Simulation summary

When the (11-20) facet of Al2PSb (R3m, No. 160) (8.2-Å-thick slab) is calculated with DFT-PBE, the computed smallest direct gap is 1.200 eV.

We ran DFT-PBEsol on a neutral S vacancy in Pb3S2Se (I4/mmm) (30-atom cell) and found that its mean outward shift of the defect site's first shell of neighbours is -0.077 Å and its largest shift of a host atom is 0.395 Å.

When Pd2Si (Fm-3m, No. 225) is calculated with DFT-r2SCAN (remark: doubtful: the average over energy may be far from the value at the Fermi level itself, and can even change the other way), the density of states within about 0.4 eV of the Fermi level is 0.436 states/eV per atom.

We ran PBEsol+D3(BJ) on AlGaNa2O12Si4 (C2, No. 5) and found that its hole mass (harmonic mean over directions) is 5.214 m_e.

When an As(Bi) (q = 0) center (site 2 of 7) in AsBi7Se4 (P3m1, No. 156) (periodic cell with 36 atoms) is calculated with DFT-PBEsol (remark: doubtful), the density of states within about 0.4 eV of the Fermi level is 0.455 states/eV per atom.

We ran DFT-PBEsol on a W(Mo) (q = 0) center in MoW (Cmme, No. 67) (periodic cell with 36 atoms) and found that its density of states within about 0.4 eV of the Fermi level is 0.538 states/eV per atom.

When a Ni(Li) center in rock salt HLi (6.25% Ni substitution) is calculated with DFT-r2SCAN (remark: doubtful), the lattice constant a is 3.953 Å and the change in volume per atom is -2.547 %.

We ran HSE06@PBE on the (100) facet of SeTe5 (P2, No. 3) (5.8-Å-thick slab) and found that its ionization potential is 5.74 eV.